DFT results

Formula & System & Functional & Remark & Reactant adsorption energy (negative if bound) [eV] & Product energy minus the sum of the isolated reactant energies [eV] \\
\hline
Ge(110) with a monolayer of H (one on each outermost Ge atom) & etch step (*Ge)(*GeH)2GeH + H2(g) → (*Ge)(*GeH)GeH2 + *GeH2 (H2 breaking the Ge-Ge chain bond), in-plane cell area of 1.36 nm² & r2SCAN+rVV10 & not checked against measurements & -0.03 & 0.94 \\